sodium strontium osmium oxide Na2SrOsO6 in Fm-3m by MACE-MPA-0 (machine-learned potential) -> formation energy -1.69 eV/atom
Ti (titanium) in P6/mmm, -2.4% uniaxial strain along [1-100] by HSE06 (remark: doubtful: the average over energy may be far from the value at the Fermi level itself, and can even change the other way) -> mean density of states in a window of roughly ±0.2 eV centred on E_F 0.446 states/eV per atom
TiNbV4 intermetallic in F-43m, on the lattice of TiNbCr4 by SCAN -> mean density of states in a window of roughly ±0.2 eV centred on E_F 1.565 states/eV per atom
ordered SrSn2Sb1.5As0.5 in Cm by LDA (remark: doubtful: it includes the strain energy of another functional's geometry) -> formation energy -0.47 eV/atom
Ba3GeN in Pm-3m by HISS -> computed bandgap 0.00 eV
scheelite-type hafnium germanate, +2.4% uniaxial strain along [100], other dimensions held by r2SCAN -> uniaxial stress σ (positive in tension) 10.11 GPa
copper oxide Cu3O in P6_322, on the lattice of Cu3N by HSE06 -> lowest zone-centre optic mode frequency (negative when imaginary) -108.7 cm⁻¹
yttrium copper antimonide YCu3Sb2 in P-3m1 by WC -> mean density of states in a window of roughly ±0.2 eV centred on E_F 0.128 states/eV per atom
HfTi2S5Se in P3m1 by rVV10 (remark: without LO-TO splitting) -> highest optical phonon frequency at Γ 343 cm⁻¹
ordered MnFeHf0.5Zr0.5Si2 in C222, +1.8% shear strain between [010] and [001] by HSE06 -> mean density of states in a window of roughly ±0.2 eV centred on E_F 0.282 states/eV per atom, spin polarisation of the electronic states near the Fermi level -17.69 %, maximum local spin moment 3.591 μ_B, energy difference ΔE with respect to the unstrained lattice 1.356 meV/atom, shear stress τ 1.623 GPa
ZrGe (zirconium monogermanide) in P6_3/mmc by HISS+SOC -> computed bandgap 0.00 eV; vs experimental value: ZrGe (Pnma): band gap 0 eV (metallic, no gap)
Li2SiSe2S in Cc by LDA -> electron effective mass m* 0.42 m_0
ordered In0.5Ga0.5As0.25P0.75 in C2 by HSE06 -> mean P–neighbor distance (4 nearest neighbors) 2.467 Å, mean As–neighbor distance (4 nearest neighbors) 2.535 Å
LaAu2Zn2 in I4/mmm by PBEsol -> bulk modulus B_0 97 GPa
GaAl3As2BiSb in Cm by LAK (remark: doubtful: it includes the strain energy of another functional's geometry) -> formation energy -0.26 eV/atom
SiP (silicon monophosphide) in P6_3/mmc by RPA@r2SCAN -> formation energy 0.15 eV/atom; vs experimental value: SiP (Cmc21): formation enthalpy -15 kcal/mol
Hf2SnSe4Te2 in P3m1 by r2SCAN+D3(BJ) (remark: without LO-TO splitting) -> highest optical phonon frequency at Γ 231 cm⁻¹
scandium zinc aluminum oxide ScZn3AlO6 in R3m by PBEsol -> lowest zone-centre optic mode frequency (negative when imaginary) 60.50 cm⁻¹, average high-frequency dielectric constant 4.221, mean κ_lat (T = 300 K) 19.21 W/(m K), κ_ph(300 K) perpendicular to the c axis 24.45 W/(m K), isotropic average of the lattice thermal conductivity tensor at 300 K in the absence of isotopic disorder 20.10 W/(m K), n_avg (long-wavelength limit, mean over directions) 2.055
scandium copper selenide ScCuSe2 in P-42_1m, on the lattice of ScCuS2 by PBEsol -> computed bandgap 0.67 eV
AgTeF6 in Fm-3m by PET-MAD-S 1.6 (machine-learned potential) -> bulk modulus B_0 41 GPa
RbBeBr3 in Cmc21 by r2SCAN -> V/N 31.8 Å3/atom
BaCa3Pd in Pm-3m by PBEsol -> V/N 37.2 Å3/atom
copper tin antimonide Cu2SnSb in P-6m2 by TPSS -> mean density of states in a window of roughly ±0.4 eV centred on E_F 0.375 states/eV per atom
TiMo2Al intermetallic in Ama2 by PET-MAD-S 1.6 (machine-learned potential) (remark: without LO-TO splitting) -> highest optical phonon frequency at Γ 346 cm⁻¹